First-principles data

We ran LDA on Cd-doped polar orthorhombic Hf0.5Zr0.5O2 (Pca2₁) with Cd on 3.12% of cation sites and charge-compensating vacancies on 1.56% of O sites (zero stress, single Zr16Hf15CdO63 SQS, homogeneous polarization switching via Pbcm, O ions crossing the cation planes) (remark: not checked against measurements) and found that its polarisation switching barrier is 148.5 meV per formula unit, its relative energy of the reversed state (initial state = 0, dopants not redistributed) is 0.6 meV per formula unit and its half the switched polarization along c is 65.2 μC/cm2.
When polar orthorhombic (Pca21) HfO2 with Ce on 6.25% of the cation sites (-3% biaxially strained (001) film, disorder represented by a single Hf30Ce2O64 SQS, concerted polarization flip, polar and spacer layers exchanging roles) is calculated with LDA (remark: not checked against measurements), the polarisation switching barrier is 60.7 meV per formula unit, the relative energy of the reversed state (initial state = 0, dopants not redistributed) is 0.0 meV per formula unit and the half the switched polarization along c is 61.4 μC/cm2.
We ran r2SCAN+rVV10 on a Cl atom (bonded to Ta; Cl-Ta 2.30 Å) of intact adsorbed TaCl5 on bare Si(100), with buckled dimers (p(2×2)) (coverage 0.85 per nm²) (remark: partly dissociated, with a bond stretched by over 18%; at best metastable, as a reacted form is lower) and found that its height z (z = 0 at the top heavy atom of the adsorbate-free surface) is 4.2 Å.
We ran r2SCAN on an O atom (bonded to 1 In, 2 Ga and 1 Zn; 3.78 Å from the defect) at interstitial H (charge +1; as a hydroxyl; nearest metals In at 2.4 Å, In at 2.6 Å, Ga at 2.7 Å, In at 3.1 Å and In at 3.3 Å) in amorphous In-Ga-Zn oxide (In:Ga:Zn = 2:2:1) (remark: such values missed their lab check; a learned potential made the glass; includes a lasting rearrangement of the glass) and found that its ¹⁷O quadrupolar coupling constant C_Q is -2.33 MHz and its quadrupole asymmetry parameter η is 0.84.
We ran r2SCAN+rVV10 on atomic F adsorbed on bare Ge(100), with buckled dimers (p(2×2)) (coverage 0.78 per nm²) and found that its shortest F(adsorbate)-Ge(surface) bond length is 1.76 Å.
We ran HSE06 on Pca2_1 ZrO2:Ca with 3.12% Ca on the cation sublattice and 1.56% compensating plus 3.12% uncompensated V_O on the O sublattice (zero stress, one Zr31CaO61 special quasirandom structure (SQS)) (remark: not checked against measurements) and found that its bulk modulus (Voigt–Reuss–Hill average) is 200 GPa and its arithmetic mean of the Voigt and Reuss shear moduli is 96 GPa.
When the surface reaction C2H5_ads → CH3CH_ads + H_ads on single-crystal Ru(0001) is calculated with harmonic transition-state theory on optB88-vdW//rev-vdW-DF2 (remark: the same calculation in rev-vdW-DF2 missed its lab check on barriers), the log10 of the forward rate constant in s⁻¹ at 200 °C is 11.0, the log10 of the forward rate constant in s⁻¹ at 300 °C is 11.4, the log10 of the forward rate constant in s⁻¹ at 400 °C is 11.6 and the log10 of the reverse reaction rate per site in s⁻¹ at unit coverages and 300 °C is 6.8.
When a Hf atom (bonded to 4 Br, and to 3 Cu of the surface) of intact adsorbed HfBr4 on bare (111)-oriented copper surface (adsorbate coverage of 1.14 per nm²) is calculated with PBEsol ΔSCF on r2SCAN+rVV10 geometries (remark: not checked against measurements; less sure for a transition metal in a compound), the work-function-corrected Hf 4f7/2 binding energy shift vs. Hf with 4 bonded Br neighbours in HfBr4 vapour (Φ of the adsorbate-free surface added) is -2.86 eV.
When an In atom (bonded to 6 O; 2.88 Å from the defect) at interstitial H (charge -1; as a hydroxyl; nearest metals Ga at 2.3 Å, In at 2.4 Å, In at 2.6 Å, Zn at 2.7 Å and In at 2.9 Å) in amorphous indium gallium zinc oxide with an atomic ratio of In:Ga:Zn = 2:1:2 is calculated with r2SCAN (remark: not checked against measurements; a learned potential made the glass; metals trap two of the electrons, and in HSE06 such forms are almost never as stable as charge +1; without the cell's charged background, about 0.2 eV higher per unit of positive charge; with the core hole its sign may differ), the initial-state contribution to the In 1s binding energy shift from the average over In atoms in the defect-free film is -0.25 eV and the defect-induced initial-state shift in the In 1s binding energy of the same atom is 0.24 eV.
We ran r2SCAN on heavily molybdenum-doped SnO2 (P42/mnm) with 3.12% tin-site substitution (8.6×10²⁰ cm⁻³) (periodic dopants in charge state q = 0, undoped lattice parameters from r2SCAN, w/o SOC) (remark: not checked against measurements; dopant states pin the Fermi level, so the carrier count is an estimate) and found that its theoretical center of gravity of the majority-spin in-gap impurity band relative to the valence-band maximum is 1.27 eV, its theoretical lowest energy of the dopant-induced majority-spin band in the gap, referenced to the top of the valence band is 1.26 eV, its theoretical in-gap impurity band (IB) upper edge for majority spin (VBM = 0) is 1.27 eV, its fractional occupancy f of the majority-spin impurity band within the gap is 100 %, its proportion of the impurity-induced majority-spin gap states residing on molybdenum is 76 % and its contribution of the atoms neighboring Mo to the majority-spin in-gap impurity band is 8 %.
We ran HSE06 on r2SCAN geometries on a lattice C atom given an initial recoil energy in SiC (space group F-43m, no. 216) (E_PKA = 46.9 eV, single run, coordination 4 Si, 184-atom box, 0 K, recoil angle ≈3° to [-1-1-1] and 3° to a PKA-to-neighbor bond vector, impact parameter b = 0.1 Å for Si 1.9 Å ahead) (remark: not checked against measurements) and found that its total formation energy of the relaxed residual defects is 14.75 eV.
We ran binary-encounter-Bethe (BEB) theory on Hartree-Fock orbitals with an ωB97M-V threshold on gaseous AlH(OSiH3) (name: hydrido(siloxo)aluminium) (remark: not checked against measurements) and found that its total EI cross section (50 eV) is 8.65 Å², its total EI cross section (70 eV) is 8.85 Å², its total EI cross section (100 eV) is 8.38 Å², its total EI cross section (200 eV) is 6.40 Å², its total EI cross section (500 eV) is 3.66 Å² and its total EI cross section (1000 eV) is 2.19 Å².